DFT results

With DFT-r2SCAN, we obtain for cubic Pd$_{3}$S$_{4}$ (#227) a formation energy of -0.33 eV atom⁻¹.
Calculations on monoclinic Sr$_{2}$SiS$_{4}$ (#11) with r²SCANh yield a formation energy of -1.85 eV atom⁻¹.
Calculations on zircon-type terbium chromate(V) with r²SCAN+U yield a formation energy of -2.81 eV atom⁻¹.
Calculations on triclinic Ga$_{2}$Ge$_{4}$O$_{12}$ (#2) with r²SCAN+rVV10 yield a formation energy of -1.69 eV atom⁻¹.
Calculations on tetragonal CdK$_{2}$GeTe$_{4}$ (#121) with r²SCAN+rVV10 yield a formation energy of -0.73 eV atom⁻¹.
With DFT-r2SCAN, we obtain for InAl7As8 (F-43m) a formation energy of -0.59 eV atom⁻¹.
With DFT-r2SCAN, we obtain for hexagonal In$_{3}$CdZr$_{5}$ (#193) a formation energy of -0.34 eV atom⁻¹.
With DFT-r2SCAN, we obtain for V5P3 (P63/mcm) a formation energy of -0.85 eV atom⁻¹.
With HSE06+D3, we obtain for orthorhombic Pb$_{2}$CaO$_{3}$ (#62) a formation energy of -1.71 eV atom⁻¹.
Calculations on tetragonal HgSrNa (#139) with r²SCAN+rVV10 yield a formation energy of -0.35 eV atom⁻¹.
Calculations on hexagonal Au$_{4}$PdSr (#187) with DFT-r2SCAN yield a formation energy of -0.53 eV atom⁻¹.
With DFT-r2SCAN, we obtain for monoclinic ZnCd$_{2}$Hg$_{2}$Te$_{5}$ (#5) a formation energy of -0.41 eV atom⁻¹.
With DFT-r2SCAN, we obtain for trigonal Hf$_{6}$O$_{2}$N (#162) a formation energy of -1.71 eV atom⁻¹.
With DFT-r2SCAN, we obtain for monoclinic ordered TiGe$_{0.5}$Si$_{0.5}$ (#11) a formation energy of -0.71 eV atom⁻¹.
Calculations on orthorhombic ZnTi$_{3}$O (#63) with DFT-r2SCAN yield a formation energy of -1.31 eV atom⁻¹.
With DFT-r2SCAN, we obtain for orthorhombic InAgTeS (#24) a formation energy of -0.45 eV atom⁻¹.
Calculations on tetragonal MgLi$_{2}$GeS$_{4}$ (#82) with DFT-r2SCAN yield a formation energy of -1.20 eV atom⁻¹.
With DFT-HSE06, we obtain for MgHg2CdTe4 (I-42m) a formation energy of -0.54 eV atom⁻¹.
Calculations on Fe7O4(PO4)4 (P-1) with r²SCAN+U yield a formation energy of -2.08 eV atom⁻¹.
With r²SCAN+rVV10, we obtain for tetragonal Y$_{4}$As$_{3}$S (#139) a formation energy of -1.99 eV atom⁻¹.
With DFT-r2SCAN, we obtain for Sc2HfSe4 (Cmmm) a formation energy of -1.77 eV atom⁻¹.
With DFT-r2SCAN, we obtain for monoclinic PdIr$_{4}$La$_{8}$ (#12) a formation energy of -0.72 eV atom⁻¹.
With DFT-HSE06, we obtain for terbium lead telluride (Tb2PbTe) (R-3m) a formation energy of -1.17 eV atom⁻¹.
Calculations on orthorhombic CuYBaSe$_{3}$ (#63) with DFT-r2SCAN yield a formation energy of -1.85 eV atom⁻¹.
With r²SCAN+U, we obtain for Sr2FeSbO6 (P21/c) a formation energy of -2.46 eV atom⁻¹.
With r²SCAN+rVV10, we obtain for La3AlO6 (Cmc21) a formation energy of -3.67 eV atom⁻¹.
Calculations on rhombohedral Co$_{15}$Fe$_{2}$Y$_{2}$ (#166) with DFT-r2SCAN yield a formation energy of -0.09 eV atom⁻¹.
With r²SCAN+U, we obtain for MnTa2O6 (P42/mnm) a formation energy of -2.99 eV atom⁻¹.
Calculations on Y2In (P63/mmc) with DFT-r2SCAN yield a formation energy of -0.50 eV atom⁻¹.
With r²SCAN+U, we obtain for monoclinic NiNa$_{4}$Sb$_{2}$O$_{8}$ (#14) a formation energy of -1.62 eV atom⁻¹.
With DFT-HSE06, we obtain for tetragonal BeZnO$_{2}$ (#122) a formation energy of -2.15 eV atom⁻¹.
With DFT-r2SCAN, we obtain for Magnéli phase tetratitanium heptaoxide a formation energy of -3.26 eV atom⁻¹. When it is measured, the formation enthalpy is -3389.6 kJ/mol (298 K).